Calculated properties

crystal	symmetry	theory	result
La3NbO4S3	Pna2_1, orthorhombic	r2SCAN	volume 18.2 Å³/atom
BaPdSi	P2_1/c, monoclinic	r2SCAN	electrons per atom (filled shells, Ba 5p) 6.0; band centre from the Fermi level (filled shells, Ba 5p) -13.80 eV; electrons per atom (filled shells, Pd 4d) 9.4; band centre from the Fermi level (filled shells, Pd 4d) -3.60 eV; electrons per atom (filled shells, Si 3p) 3.4; band centre from the Fermi level (filled shells, Si 3p) -2.23 eV